First-principles data

a freestanding Hf0.5Zr0.5O2 membrane with (-101) faces and 4 cation layers, derived from the monoclinic P21/c polymorph (Hf planes alternating with Zr planes, no capping or adsorbates) was studied in PBEsol on r2SCAN+rVV10 geometries (remark: not checked against measurements; the film left that phase as it relaxed, and what it became depends on the search), where its surface excess energy per unit area relative to the parent crystal, averaged over both sides equals 1.304 J m⁻², its energy with respect to the bulk monoclinic (P21/c) phase equals 713.1 meV per cation and its abs. face-to-face vacuum-level offset equals 0.00 eV.
the aqueous cleavage of the In-O bond of In(OH)2(H2O)-OSi(OH)3 (a cluster model of a silicate of In) by OH⁻ (3 further explicit waters, etchant at 1 mol/L, hydrolysis) was studied in ωB97M-V/SMD//B3LYP-D4 (remark: this method missed its lab check; includes the metal's uptake of water; the metal may hold too few waters; forms with a further bridge, which can be much lower, were left out), where its relative electronic energy of the pre-reactive complex (separated reactants set to zero) equals -150.0 kJ mol⁻¹, its ΔE‡ for In–O cleavage relative to separated reactants equals -118.7 kJ mol⁻¹ and its E_elec(PC) rel. to isolated reactants equals -129.5 kJ mol⁻¹.
Within ωB97M-V//PBE0-D3(BJ), the gas-phase reaction GeMe3(OiPr) → GeMe2(OiPr) + Me is found to have a bond dissociation energy at 298 K (as an enthalpy) of 333.7 kJ mol⁻¹, a ΔG_r at 298 K and 1 bar of 285 kJ mol⁻¹, a ΔG_r at 500 K and 1 bar of 251 kJ mol⁻¹ and a ΔG_r at 700 K and 1 bar of 217 kJ mol⁻¹.
Within r2SCAN+rVV10, a Cl atom (in ClF; bonded to F, and to 2 O of the surface) of reacted ClF3 (split into ClF (on O) and 2 × F (on Zr)) on surface-hydroxylated m-ZrO2(-111) (4.5 OH_br/nm²) (surface coverage 0.75 nm⁻²) (remark: other products may be lower) is found to have an internuclear distance of the chlorine-fluorine bond of 1.88 angstrom, a length of the shortest bond from chlorine to surface oxygen of 1.73 angstrom, a max. Cl-O bond length (adsorbate-substrate) of 1.78 angstrom and a Δz above the uppermost heavy atom of the adsorbate-free surface of 1.0 angstrom.
Within CCSD(T)//ωB97X-D3(BJ), the gas-phase dissociative electron attachment e⁻ + In(O)H → InO⁻ + H (remark: not checked against measurements) is found to have a thermodynamic energy threshold E_thr at 0 K of 0.17 eV.
thin melt-and-quench SiO2 overlayer on the (100) surface of bcc Mo (layer with 40 atoms nm⁻², mean of 2 structures, cell cross-section 159 Å²) was studied in r2SCAN (remark: a learned potential made the layer; the bare face reconstructs in this cell), where its mean length of the Mo–O bonds joining the added atoms to the substrate equals 2.13 angstrom and its mean length of the Mo–Si bonds joining the added atoms to the substrate equals 2.64 angstrom.
the second intermediate species formed as H3PO4 splits the gallium–phosphorus bond of GaCl2(H2O)-PH2 (a cluster mimicking GaP) in aqueous solution (3 further explicit waters, etchant at 1 mol/L, a path on which the metal first binds the new group; at this point: with the bond whole and a new group other than water on the metal) was studied in B3LYP-D4/C-PCM, where its length of the Ga–P bond to the leaving group equals 2.392 angstrom.
Within r2SCAN, Mn substituting for Mo at the (112)[1-10] symmetric tilt grain boundary in C11b MoSi2 (one solute atom per 0.82 nm²) (remark: not checked against measurements) is found to have an E_seg,min (from a substitutional site in bulk MoSi2, negative if bound) of -0.23 eV.
Tricarbonyl(trimethylenemethane)ruthenium adsorbed on a full inhibitor layer of (dimethylamino)trimethylsilane (bound by SiMe3(NMe2) + H* → SiC3H9* + C2H7N; 2.7 per nm²), less one molecule per cell, on amorphous Al2O3 with 7.2 OH per nm² (1.11 nm² cell) was studied in ωB97M-V//r2SCAN+rVV10 (remark: not checked against measurements; one patch of a glass that a learned potential made; the slab has a lower form), where its adsorption energy for molecular (undissociated) adsorption, negative if favorable equals -0.84 eV.
Within r2SCAN, an O atom (neighbours Ga at 1.81 Å (which has 4 O), Zn at 1.95 Å (5 O), In at 2.16 Å (5 O); 3.08 Å from the defect) at an O vacancy holding one H (charge +1; as H on metal; the missing O was bonded to 2 In, 1 Ga and 1 Zn; nearest metals Ga at 1.8 Å, In at 2.2 Å, In at 2.6 Å, Zn at 3.6 Å and Zn at 3.7 Å) in low-density non-crystalline InGaZnO4 (mass density 5.53 g/cm³) (remark: such values missed their lab check; a learned potential made the glass; includes a lasting rearrangement of the glass) is found to have a ¹⁷O QCC (C_Q) of 5.19 MHz and an EFG asymmetry parameter η of 0.78.
H interstitial in amorphous In-Ga-Zn-O (In:Ga:Zn = 2:1:2) (site-averaged) was studied in DD-PBE0 (remark: a learned potential made the glass; not checked against measurements; some of its traps are shallow in r2SCAN, and may ionise in a larger cell), where its formation energy difference ΔE_f (OH adjacent to two trapped electrons − hydride, q = -1) equals -0.48 eV.
Within transition-state theory on HSE06-D3(BJ)//r2SCAN+rVV10, dimethylbis(methylcyclopentadienyl)hafnium adsorbed on a full inhibitor layer of acetylacetone (enol) (bound by Hacac + NH2* → C5H7O2* + NH3; 3.4 per nm²) on amorphous Si3N4, surface groups: 4.3 NH2/nm² + 4.3 NH/nm² (supercell area 1.16 nm², p_gas = 10 Pa) (remark: not checked against measurements; one patch of a glass that a learned potential made; the slab has a lower form; with estimated vibrations) is found to have a log10(equilibrium coverage) of the molecularly adsorbed species at 250 °C, as a fraction of sites and with reactions neglected of -7.7.